Pt₄Si (space group P4/nmm) by DFT-r2SCAN => average interband ε2 from 800 to 2500 nm 44.9, mean absorption cross section per unit volume of a small sphere in water at wavelengths from 700 to 1350 nm 4.3 μm² per μm³, mean absorption cross section per unit volume of a small sphere in water at wavelengths from 400 to 700 nm 16.5 μm² per μm³
Sc₅Ga₂Bi (space group I4/mcm) by DFT-r2SCAN => average interband ε2 from 800 to 2500 nm 26.2, mean absorption cross section per unit volume of a small sphere in water at wavelengths from 700 to 1350 nm 5.9 μm² per μm³, mean absorption cross section per unit volume of a small sphere in water at wavelengths from 400 to 700 nm 18.6 μm² per μm³
FeCo₆ (space group C2/m) by DFT-r2SCAN => average interband ε2 from 800 to 2500 nm 18.0, mean absorption cross section per unit volume of a small sphere in water at wavelengths from 700 to 1350 nm 4.4 μm² per μm³, mean absorption cross section per unit volume of a small sphere in water at wavelengths from 400 to 700 nm 15.9 μm² per μm³
ErFe₂Al (space group Pmma) by DFT-r2SCAN => average interband ε2 from 800 to 2500 nm 38.4, mean absorption cross section per unit volume of a small sphere in water at wavelengths from 700 to 1350 nm 5.3 μm² per μm³, mean absorption cross section per unit volume of a small sphere in water at wavelengths from 400 to 700 nm 15.1 μm² per μm³
Zr₃Cu₃Sn₃H₂ (space group P6̄2m) by DFT-r2SCAN => average interband ε2 from 800 to 2500 nm 31.7, mean absorption cross section per unit volume of a small sphere in water at wavelengths from 700 to 1350 nm 5.4 μm² per μm³, mean absorption cross section per unit volume of a small sphere in water at wavelengths from 400 to 700 nm 12.5 μm² per μm³
ZrMoN (space group P4/nmm) by DFT-r2SCAN => average interband ε2 from 800 to 2500 nm 17.2, mean absorption cross section per unit volume of a small sphere in water at wavelengths from 700 to 1350 nm 6.8 μm² per μm³, mean absorption cross section per unit volume of a small sphere in water at wavelengths from 400 to 700 nm 10.9 μm² per μm³
Sc2Si (space group Pnma) by DFT-r2SCAN => average interband ε2 from 800 to 2500 nm 19.8, mean absorption cross section per unit volume of a small sphere in water at wavelengths from 700 to 1350 nm 5.4 μm² per μm³, mean absorption cross section per unit volume of a small sphere in water at wavelengths from 400 to 700 nm 13.7 μm² per μm³
Er6MnTe2 (space group P-62m) by DFT-r2SCAN => average interband ε2 from 800 to 2500 nm 29.7, mean absorption cross section per unit volume of a small sphere in water at wavelengths from 700 to 1350 nm 5.7 μm² per μm³, mean absorption cross section per unit volume of a small sphere in water at wavelengths from 400 to 700 nm 19.6 μm² per μm³